DFT results

We ran DFT (r2SCAN) on the complex formed by a Ca-on-Y substitution and an interstitial H atom in bixbyite yttrium oxide (charge state 0, C1 symmetry) and found that its length of the defect's H-O bond is 0.982 Å, its H···O distance from the defect H atom to the nearest acceptor it points toward is 2.004 Å and its total spin magnetic moment is 0 μB.

When the complex formed by a La-on-Hf substitution and an interstitial H atom in zircon-type hafnium silicate (charge state 0, C1 symmetry) is calculated with RPBE at r2SCAN's lattice, the H-O bond distance at the defect in the 96-site cell with one k-point is 1.012 Å and the H···O distance from the defect's H to the nearest acceptor it faces (96-site supercell, single k-point) is 1.717 Å.